DFT results

compound	case	method	remark	result
Hf0.5Zr0.5O2, tetragonal, S.G. P42/nmc, N on 3.12% of anion sites, compensating O vacancies on 1.56% of O sites	polar-phase (111) in-plane lattice, ε∥ = 0%, this phase in its lowest-energy epitaxial orientation, single quasirandom Hf16Zr16O61N2 supercell	GGA-PBEsol	the same calculation in r2SCAN+rVV10 missed its lab check; linear only in small fields	one third of the trace of the static dielectric tensor at fixed strain 63.0; out-of-plane static permittivity at fixed strain, fourfold axis about 55° from the film normal 75.0; smallest principal component of the clamped static dielectric tensor 20.9; intermediate principal value of the clamped static dielectric tensor 69.0; largest principal static dielectric constant at fixed strain 99.0
polar orthorhombic (Pca21) HfO2 with Lu on 6.25% of the cation sites and compensating vacancies on 1.56% of the O sites	(111) epitaxial film, -2% biaxial strain, alloy modeled by one Hf30Lu2O63 SQS	DFT-LDA	not checked against measurements	one third of the trace of the static dielectric tensor at fixed strain 20.1; clamped out-of-plane dielectric constant of the film (static) 20.9; average ion-clamped dielectric constant ε∞ 5.11; long-axis (a) static dielectric constant, strain-clamped 17.9; static relative permittivity εr along the b axis at constant strain 21.5; static dielectric tensor component ε33 at fixed strain, with 3 along the polar axis c 20.8
monoclinic Hf0.5Zr0.5O2, space group P21/c, with Sc on 9.38% and P on 9.38% of cation sites	cell and ions relaxed to zero stress, single Hf13Zr13Sc3P3O64 SQS cell	r2SCAN+rVV10	-	one third of the trace of the static dielectric tensor at fixed strain 17.9; smallest principal component of the clamped static dielectric tensor 15.0; intermediate principal value of the clamped static dielectric tensor 16.7; largest principal static dielectric constant at fixed strain 22.1
monoclinic (P21/c) Hf0.5Zr0.5O2 with C on 1.56% of the anion sites and compensating vacancies on 1.56% of the O sites	stress-free, one quasi-random Hf16Zr16CO62 cell	HSE06 hybrid DFT	-	one third of the trace of the static dielectric tensor at fixed strain 18.1; smallest principal component of the clamped static dielectric tensor 15.7; intermediate principal value of the clamped static dielectric tensor 18.8; largest principal static dielectric constant at fixed strain 19.8
perovskite polymorph of KTaO3	(111) film at 0% biaxial strain, space group Pm-3m, pseudocubic axes a ≤ b ≤ c, single domain at 0 K and fixed strain	r2SCAN+rVV10 with PBEsol's Born charges and ε∞	this method missed its lab check; the soft mode is very sensitive to the pseudopotentials	isotropic average of the static dielectric tensor 222; static dielectric constant perpendicular to the film 221; static relative permittivity along the a axis 222; static permittivity εb 222; static εr along c 222
monoclinic (P21/c) ZrO2 with Al on 12.5% of the cation sites and compensating vacancies on 3.12% of the O sites	clamped to the polar phase's (001) plane at -2% biaxial strain, in its own lowest orientation, one quasi-random Zr28Al4O62 cell	GGA-PBEsol	not checked against measurements	one third of the trace of the static dielectric tensor at fixed strain 21.3; static ε^S33 in the film frame, long axis along the normal and twofold axis in the plane 16.8; average ion-clamped dielectric constant ε∞ 5.13; smallest principal component of the clamped static dielectric tensor 16.6; intermediate principal value of the clamped static dielectric tensor 20.3; largest principal static dielectric constant at fixed strain 27.0
monoclinic (P21/c) Hf0.25Zr0.75O2 with Mg on 6.25% of the cation sites and compensating vacancies on 3.12% of the O sites	stress-free, one quasi-random Zr23Hf7Mg2O62 cell	HSE06 hybrid DFT	-	one third of the trace of the static dielectric tensor at fixed strain 18.0; smallest principal component of the clamped static dielectric tensor 15.8; intermediate principal value of the clamped static dielectric tensor 18.7; largest principal static dielectric constant at fixed strain 19.5
(Lu, F) co-doped rutile TiO2 with 1 Lu replacing Ti and 1 F replacing O in 16 formula units	most stable arrangement identified, unstressed, Cm (No. 8), ideal rutile frame with a ≤ b, mechanically clamped monodomain at 0 K	GGA-PBEsol	the same calculation in r2SCAN+rVV10 missed its lab check; the rutile cell can't hold a distortion that may lower it; a very soft mode makes the permittivity uncertain along one axis; functionals disagree over twofold along one direction; the cell is polar, so this may be a frozen ferroelectric's response; undoped rutile TiO2 comes out much too soft	isotropic average of the static dielectric tensor 1170; static relative permittivity along the a axis 446; static permittivity εb 446; static εr along c 2620
Ruddlesden-Popper Ca4Hf3O10	(001) film at +2% biaxial strain, space group P21/c, the ideal Ruddlesden-Popper cell's axes a ≤ b, single domain at 0 K and fixed strain	r2SCAN+rVV10 with PBEsol's Born charges and ε∞	not checked against measurements; the Ruddlesden-Popper cell can't hold tilts that may lower it	isotropic average of the static dielectric tensor 24.9; static dielectric constant perpendicular to the film 19.2; static relative permittivity along the a axis 27.8; static permittivity εb 27.8; static εr along c 19.2
magnesium-doped tetragonal HfO2 (space group P42/nmc) with Mg on 6.25% of its cation sites and compensating vacancies on 3.12% of its O sites	polar-phase (001) in-plane lattice, ε∥ = -2%, this phase in its lowest-energy epitaxial orientation, single quasirandom Hf30Mg2O62 supercell	r2SCAN+rVV10	this method missed its lab check; the tetragonal cell is distorted, and is tetragonal only on average	one third of the trace of the static dielectric tensor at fixed strain 28.8; out-of-plane static dielectric constant at fixed strain, with the fourfold axis along the film normal 19.2; smallest principal component of the clamped static dielectric tensor 19.1; intermediate principal value of the clamped static dielectric tensor 31.0; largest principal static dielectric constant at fixed strain 36.2
charge-compensated La/Y co-doped polar orthorhombic Hf0.5Zr0.5O2 (Pca2_1) with La on 6.25% and Y on 6.25% of cation sites and vacancies on 3.12% of O sites	cell and ions relaxed to zero stress, single Hf14Zr14La2Y2O62 SQS cell	r2SCAN+rVV10	-	one third of the trace of the static dielectric tensor at fixed strain 24.2; long-axis (a) static dielectric constant, strain-clamped 21.2; static relative permittivity εr along the b axis at constant strain 24.8; static dielectric tensor component ε33 at fixed strain, with 3 along the polar axis c 26.5
P21/c ZrO2 with 6.25% of the cations replaced by Tm, charge-balanced by O vacancies at 1.56% site concentration	cell and ions relaxed to zero stress, single Zr30Tm2O63 SQS cell	r2SCAN+rVV10	-	one third of the trace of the static dielectric tensor at fixed strain 19.4; smallest principal component of the clamped static dielectric tensor 16.1; intermediate principal value of the clamped static dielectric tensor 20.4; largest principal static dielectric constant at fixed strain 21.8